Computed values

crystal; space group; case; method; remark; result
Al2B4N5As; R3; Ge incorporated on the Al sublattice (GeAl) (site 2 of 2), 1 in 8; optPBE-vdW; doubtful: it includes the strain energy of another functional's geometry; substitution energy 5.12 eV
TaWSi4 (tantalum tungsten silicide); P4/mmm; -; SOGGA; -; density of states within about 0.2 eV of the Fermi level 0.210 states/eV per atom
MoZn3 intermetallic; Pm-3m; neutral Mo-on-Zn antisite (MoZn), 32-atom cell, Zn-rich; PET-OMAD-S (machine-learned potential); -; defect formation energy 1.82 eV
Pd6Sb2P; P-62m; (10-10) surface, 6.0 Å film; HSE06; -; density of states within about 0.2 eV of the Fermi level 0.220 states/eV per atom
Na2TaVSe4 (sodium tantalum vanadium selenide); P-6m2; (11-20) surface plane, 8.6 Å film; optPBE-vdW; -; net moment 0.25 μB/atom
GeClBr; Pmn21; Au incorporated on the Ge sublattice (AuGe), 1 in 8; r2SCAN+rVV10; -; substitution energy 1.64 eV
Al3InGa6P10 (aluminum indium gallium phosphide); P1; -; optB88-vdW; -; hole mass (harmonic mean over directions) 0.244 m_e
In3GaP2As2; Fmm2; neutral P vacancy (VP), 32-atom cell; BEEF-vdW; -; "computed widest gap near the Fermi level 0.426 eV; computed gap between filled and empty levels 0.000 eV"
Sr5N2S2; C2/m; -; PBEsol; -; "hole mass (harmonic mean over directions) 2.087 m_e; shear modulus (Hill average) 26.04 GPa; Young's modulus (Hill average) 67.08 GPa; Poisson's ratio (Hill average) 0.288; longitudinal speed of sound in a polycrystal 4.683 km/s; transverse speed of sound in a polycrystal 2.555 km/s"
Ti2PtCuAl2 intermetallic; P-6m2; (11-20) surface plane, 6.5 Å film; r2SCAN; -; work function 4.73 eV
V2PtSi2 (vanadium platinum silicide); P4/mbm; -; SevenNet-l3i5 (machine-learned potential); -; volume 13.7 Å³/atom
TaMo2Si4 (tantalum molybdenum silicide); Amm2; -; PBEsol; -; energy of formation -0.50 eV/atom
Y3BiMo4N12; C2; -; DSH; -; computed band gap 2.35 eV
Sc2Mn3Al intermetallic; R-3m; neutral Al vacancy (VAl), 24-atom cell; r2SCAN; -; density of states within about 0.4 eV of the Fermi level 0.890 states/eV per atom
Sn3GeSi8; P3m1; neutral Sn-on-Si antisite (SnSi) (site 8 of 8), 48-atom cell, from the pure elements; LDA; doubtful: it includes the strain energy of another functional's geometry; defect formation energy 0.27 eV
Mg2In7 intermetallic; P-31m; (10-11) surface plane, 8.4 Å film; HSE06; doubtful: it includes the strain energy of another functional's geometry; surface energy 0.38 J/m2
AuAgF6 (gold silver fluoride); P312; neutral F vacancy (VF), 24-atom cell; r2SCAN; -; "mean outward shift of the defect site's first shell of neighbours -0.216 Å; largest shift of a host atom 0.401 Å"
GdBiS3; Cm; -; PBEsol; -; mean distance from S to its 3 nearest neighbours 2.682 Å
HfIrCoIn intermetallic; F-43m; -; r2SCAN; -; net moment 0.26 μB/atom
Ir2Bi2TeS; P21; -; r2SCAN; -; volume 21.8 Å³/atom
Ga2SiSe; I-42d; -; r2SCAN; -; computed band gap 1.39 eV
HfPtGe; Pnma; neutral Ge-on-Pt antisite, 24-atom cell, from the pure elements; SCAN+rVV10; doubtful: it includes the strain energy of another functional's geometry; defect formation energy 2.86 eV
RhPtPd4 intermetallic; -; film with its surfaces parallel to the (001) planes, about 13 Å thick (on the ordered crystal's own axes); vdW-DF-C09; -; work function 4.90 eV
V5Ni intermetallic; C2/m; Cr incorporated on the vanadium sublattice (Cr_V) (site 1 of 3), 1 in 20; PBEsol; -; substitution energy 0.26 eV